First-principles data

At the DFT-PBEsol level, SrBi2HfS4O2 (P1) (remark: doubtful: two programs disagree under PBEsol) shows an energy relative to the composition-weighted average of SrBi2HfO6 and SrBi2HfS6 in their R3 forms of -6.735 meV per atom.